DFT results

At the r2SCAN+rVV10 level, Y(NO3)3 (P21/c) shows a hole density of states mass of 11 m_e, an effective density of valence states at 300 K of 9.6e+20 per cm³ and a distance to the next valence band of 0.00 eV.
At the r2SCAN+rVV10 level, SnHPO3 (Cc) shows a hole density of states mass of 2.3 m_e, an effective density of valence states at 300 K of 8.6e+19 per cm³ and a distance to the next valence band of 0.74 eV.
According to r2SCAN+rVV10, BiTiAsO5 (P-1) has a hole density of states mass of 3.4 m_e, an effective density of valence states at 300 K of 1.6e+20 per cm³ and a distance to the next valence band of 0.64 eV.
At the r2SCAN+U+rVV10 level, CoBrF (C2/m) shows a hole density of states mass of 2.9 m_e, an effective density of valence states at 300 K of 1.3e+20 per cm³ and a distance to the next valence band of its spin of 0.13 eV.
According to r2SCAN+rVV10, Ga2Te3 (C2/m) has a hole density of states mass of 2.4 m_e, an effective density of valence states at 300 K of 9.4e+19 per cm³ and a distance to the next valence band of 0.00 eV.
According to r2SCAN+rVV10, C7H7CaNO6 (C2/c) has a hole density of states mass of 11 m_e, an effective density of valence states at 300 K of 8.6e+20 per cm³ and a distance to the next valence band of 0.00 eV.
According to r2SCAN+rVV10, CaGeI4 (C2/m) has a hole density of states mass of 3.6 m_e, an effective density of valence states at 300 K of 1.7e+20 per cm³ and a distance to the next valence band of 0.57 eV.
According to r²SCAN, Ge5F12 (P21/c) has a hole density of states mass of 8.4 m_e, an effective density of valence states at 300 K of 6.1e+20 per cm³ and a distance to the next valence band of 0.00 eV.
According to r2SCAN+rVV10, AgGaP2S6 (Pbca) has a hole density of states mass of 8.8 m_e, an effective density of valence states at 300 K of 6.6e+20 per cm³ and a distance to the next valence band of 0.00 eV.
According to r2SCAN+rVV10, KOsOCl4 (C2/m) has a hole density of states mass of 5.7 m_e, an effective density of valence states at 300 K of 3.4e+20 per cm³ and a distance to the next valence band of its spin of 0.03 eV.
According to r2SCAN+rVV10, C14H13AgF6N5P (P-1) has a hole density of states mass of 9.0 m_e, an effective density of valence states at 300 K of 6.7e+20 per cm³ and a distance to the next valence band of 0.09 eV.
At the r2SCAN+U+rVV10 level, Mn(OH)Br (C2/m) shows a hole density of states mass of 12 m_e, an effective density of valence states at 300 K of 1e+21 per cm³ and a distance to the next valence band of its spin of 0.01 eV.
At the r²SCAN level, AgRuF7 (P2_1/c) shows a hole density of states mass of 5.4 m_e, an effective density of valence states at 300 K of 3.2e+20 per cm³ and a distance to the next valence band of its spin of 0.00 eV.
At the r2SCAN+rVV10 level, Ni(C2H8N2)(C2O4) (C2/m) shows a hole density of states mass of 9.1 m_e, an effective density of valence states at 300 K of 6.9e+20 per cm³ and a distance to the next valence band of its spin of 0.53 eV.
According to r2SCAN+rVV10, C4H5AgN4O3 (P2_1) has a hole density of states mass of 3.7 m_e, an effective density of valence states at 300 K of 1.8e+20 per cm³ and a distance to the next valence band of 0.00 eV.
According to r2SCAN+rVV10, C4H6O6Zn (P2_1/c) has a hole density of states mass of 13 m_e, an effective density of valence states at 300 K of 1.2e+21 per cm³ and a distance to the next valence band of 0.00 eV.
According to r2SCAN+rVV10, Re2Sb4O13 (P-1) has a hole density of states mass of 2.6 m_e, an effective density of valence states at 300 K of 1e+20 per cm³ and a distance to the next valence band of 0.17 eV.
According to r2SCAN+rVV10, CoSb2Se4 (C2/m) has a hole density of states mass of 1.1 m_e, an effective density of valence states at 300 K of 3e+19 per cm³ and a distance to the next valence band of its spin of 0.25 eV.
According to r2SCAN+rVV10, RaPbI4 (C2/m) has a hole density of states mass of 3.3 m_e, an effective density of valence states at 300 K of 1.5e+20 per cm³ and a distance to the next valence band of 0.24 eV.
According to r2SCAN+rVV10, LuPS4 (P-1) has a hole density of states mass of 2.4 m_e, an effective density of valence states at 300 K of 9.5e+19 per cm³ and a distance to the next valence band of 0.07 eV.
At the r2SCAN+rVV10 level, Tc2Br3F3 (P2/c) shows a hole density of states mass of 13 m_e, an effective density of valence states at 300 K of 1.1e+21 per cm³ and a distance to the next valence band of its spin of 0.00 eV.
At the r2SCAN+rVV10 level, BaSb2F12 (P-1) shows a hole density of states mass of 23 m_e, an effective density of valence states at 300 K of 2.8e+21 per cm³ and a distance to the next valence band of 0.00 eV.
At the r2SCAN+rVV10 level, MoO2IBr (Cc) shows a hole density of states mass of 3.3 m_e, an effective density of valence states at 300 K of 1.5e+20 per cm³ and a distance to the next valence band of 0.20 eV.
According to r2SCAN+rVV10, C2H10Ce2F10N2 (C2/c) has a hole density of states mass of 15 m_e, an effective density of valence states at 300 K of 1.4e+21 per cm³ and a distance to the next valence band of 0.00 eV.
At the r2SCAN+rVV10 level, WMoS4 (Amm2) shows a hole density of states mass of 0.77 m_e, an effective density of valence states at 300 K of 1.7e+19 per cm³ and a distance to the next valence band of 1.37 eV.
At the r2SCAN+rVV10 level, SmPSe4 (P-1) shows a hole density of states mass of 3.2 m_e, an effective density of valence states at 300 K of 1.5e+20 per cm³ and a distance to the next valence band of 0.09 eV.
At the r2SCAN+rVV10 level, Na(H3PO4)(HSO4) (P2_1) shows a hole density of states mass of 17 m_e, an effective density of valence states at 300 K of 1.7e+21 per cm³ and a distance to the next valence band of 0.00 eV.
At the r2SCAN+rVV10 level, VOF3 (P1) shows a hole density of states mass of 10 m_e, an effective density of valence states at 300 K of 8.4e+20 per cm³ and a distance to the next valence band of 0.17 eV.
According to r2SCAN+rVV10, PtN2Se2 (C2/m) has a hole density of states mass of 11 m_e, an effective density of valence states at 300 K of 9.7e+20 per cm³ and a distance to the next valence band of 0.01 eV.
At the r2SCAN+rVV10 level, CdSnSCl2 (Cmcm) shows a hole density of states mass of 3.7 m_e, an effective density of valence states at 300 K of 1.8e+20 per cm³ and a distance to the next valence band of 0.00 eV.
According to r2SCAN+rVV10, AlHBr4 (C2/c) has a hole density of states mass of 3.6 m_e, an effective density of valence states at 300 K of 1.7e+20 per cm³ and a distance to the next valence band of 0.00 eV.
At the r2SCAN+rVV10 level, Ca2Al(OH)6Br·2H2O (P-1) shows a hole density of states mass of 12 m_e, an effective density of valence states at 300 K of 9.9e+20 per cm³ and a distance to the next valence band of 0.00 eV.